* Ga2AlBN4 [Cm], at 1.5 GPa: r²SCAN CBM effective mass 0.30 m_e
* GeSi3O8 [Cmmm], -2.25% uniaxial strain along [010]: GGA-PBE maximum first-shell Si–neighbour separation r<sub>max</sub> 1.820 angstrom, mean transverse strain ε<sub>trans</sub> 0.211 %